DFT results

With vdW-DF-C09, we obtain for PdAuIn8 (C222, No. 21) a DOS within ~0.2 eV of EF of 0.442 states/eV per atom.